First-principles data

Nb₃Cu₂ [I4/mmm] by r2SCAN (remark: metallic, and in good metals electrons carry most of the heat) → Wiedemann–Franz electronic thermal conductivity at 300 K 34 W m-1 K-1, ratio of bulk modulus to shear modulus 2.88, longitudinal speed of sound 5.40 km/s, shear sound velocity 2.63 km/s, average acoustic velocity 2.96 km/s, Debye characteristic temperature 352 K, κ_min 0.95 W m-1 K-1
VNiAs [P6̄2m] by r2SCAN (remark: metallic, and in good metals electrons carry most of the heat) → electronic thermal conductivity at 300 K from the Wiedemann–Franz law (PBEsol) 9.9 W m-1 K-1, ratio of bulk modulus to shear modulus 2.03, longitudinal speed of sound 5.79 km/s, shear sound velocity 3.16 km/s, average acoustic velocity 3.52 km/s, Debye characteristic temperature 443 K, κ_min 1.2 W m-1 K-1
Ti₂GeSi [Amm2] by r2SCAN (remark: metallic, and in good metals electrons carry most of the heat) → Wiedemann–Franz electronic thermal conductivity at 300 K 29 W m-1 K-1, ratio of bulk modulus to shear modulus 1.68, longitudinal speed of sound 7.00 km/s, shear sound velocity 4.03 km/s, average acoustic velocity 4.48 km/s, Debye characteristic temperature 537 K, κ_min 1.4 W m-1 K-1
W₂Mo₃ [I4/mmm] by r2SCAN (remark: metallic, and in good metals electrons carry most of the heat) → Wiedemann–Franz electronic thermal conductivity at 300 K 130 W m-1 K-1, ratio of bulk modulus to shear modulus 2.08, longitudinal speed of sound 5.89 km/s, shear sound velocity 3.19 km/s, average acoustic velocity 3.56 km/s, Debye characteristic temperature 423 K, κ_min 1.1 W m-1 K-1
Zr₂Ti₃Ir [R3̄m] by r2SCAN (remark: metallic, and in good metals electrons carry most of the heat) → Wiedemann–Franz electronic thermal conductivity at 300 K 13 W m-1 K-1, ratio of bulk modulus to shear modulus 2.47, longitudinal speed of sound 5.28 km/s, shear sound velocity 2.71 km/s, average acoustic velocity 3.03 km/s, Debye characteristic temperature 342 K, κ_min 0.86 W m-1 K-1
Mg₂Ni₃Ge [R3̄m] by r2SCAN (remark: metallic, and in good metals electrons carry most of the heat) → electronic thermal conductivity at 300 K from the Wiedemann–Franz law (PBEsol) 64 W m-1 K-1, ratio of bulk modulus to shear modulus 1.78, longitudinal speed of sound 6.14 km/s, shear sound velocity 3.48 km/s, average acoustic velocity 3.87 km/s, Debye characteristic temperature 484 K, κ_min 1.3 W m-1 K-1
Sc₃Ru₂Cu [P4/mmm] by r2SCAN (remark: metallic, and in good metals electrons carry most of the heat) → Wiedemann–Franz electronic thermal conductivity at 300 K 72 W m-1 K-1, ratio of bulk modulus to shear modulus 2.28, longitudinal speed of sound 5.46 km/s, shear sound velocity 2.87 km/s, average acoustic velocity 3.21 km/s, Debye characteristic temperature 376 K, κ_min 0.96 W m-1 K-1
NiPt₃Si₄ [P2₁/m] by r2SCAN (remark: metallic, and in good metals electrons carry most of the heat) → Wiedemann–Franz electronic thermal conductivity at 300 K 32 W m-1 K-1, ratio of bulk modulus to shear modulus 2.26, longitudinal speed of sound 5.24 km/s, shear sound velocity 2.76 km/s, average acoustic velocity 3.09 km/s, Debye characteristic temperature 379 K, κ_min 1.0 W m-1 K-1
Zr₂AlN [R3̄m] by r2SCAN (remark: metallic, and in good metals electrons carry most of the heat) → electronic thermal conductivity at 300 K from the Wiedemann–Franz law (PBEsol) 27 W m-1 K-1, ratio of bulk modulus to shear modulus 1.69, longitudinal speed of sound 6.79 km/s, shear sound velocity 3.91 km/s, average acoustic velocity 4.34 km/s, Debye characteristic temperature 508 K, κ_min 1.3 W m-1 K-1
CrB-type HfAl [Cmcm] by r2SCAN (remark: metallic, and in good metals electrons carry most of the heat) → Wiedemann–Franz electronic thermal conductivity at 300 K 29 W m-1 K-1, ratio of bulk modulus to shear modulus 1.53, longitudinal speed of sound 5.06 km/s, shear sound velocity 2.99 km/s, average acoustic velocity 3.32 km/s, Debye characteristic temperature 372 K, κ_min 0.87 W m-1 K-1
PdPtAgAl [P4mm] by r2SCAN (remark: metallic, and in good metals electrons carry most of the heat) → Wiedemann–Franz electronic thermal conductivity at 300 K 180 W m-1 K-1, ratio of bulk modulus to shear modulus 2.73, longitudinal speed of sound 4.48 km/s, shear sound velocity 2.22 km/s, average acoustic velocity 2.49 km/s, Debye characteristic temperature 300 K, κ_min 0.81 W m-1 K-1